{"formula": "cubic AsCu₃", "sg": "Pm3̄m", "case": "3 GPa", "xc": "LDA", "DOS within ~0.2 eV of EF [states/eV per atom]": 0.266}
{"formula": "PtAl4Ga", "sg": "P4/mmm", "xc": "HSE12s", "DOS within ~0.2 eV of EF [states/eV per atom]": 0.224}
{"formula": "orthorhombic Hf₂Pd₂LiAg", "sg": "Amm2", "xc": "LDA", "DOS within ~0.2 eV of EF [states/eV per atom]": 0.389}
{"formula": "tetragonal Nb₄Mn", "sg": "I4/m", "case": "(001) biaxial strain, ε∥ = +3%, ε⊥ = 0", "xc": "r2SCAN", "DOS within ~0.2 eV of EF [states/eV per atom]": 0.921, "strain energy [meV atom⁻¹]": 36.27, "mean in-plane stress σ∥ (positive = tensile) [GPa]": 10.90}